{"compound": "α-cristobalite SiO₂(101) with a single-silanol density of 4.9 nm⁻²", "system": "reaction O-Al(iBu)2* + NH3 → O-Al(iBu)(NH2)* + isobutane (co-reactant's ligand exchange; following O-H* + Al(iBu)3 → O-Al(iBu)2* + isobutane; the grafted Al is bonded to one O and one OH of the surface), 1.63 nm² cell", "method": "transition-state theory on r2SCAN+rVV10", "remark": "this method missed its lab check on barriers; a barrierless path may exist", "log10 reaction rate (s⁻¹ per free site, from the gas, 1 Torr, 300 °C)": 4.8, "log10 reaction rate (s⁻¹ per free site, from the gas, 1 Torr, 400 °C)": 4.5, "log10 k for the surface reaction of the adsorbed reactant (k in s⁻¹, 100 °C)": 2.3, "log10 k for the surface reaction of the adsorbed reactant (k in s⁻¹, 200 °C)": 4.5, "log10 k for the surface reaction of the adsorbed reactant (k in s⁻¹, 300 °C)": 5.9, "log10 k for the surface reaction of the adsorbed reactant (k in s⁻¹, 400 °C)": 6.9}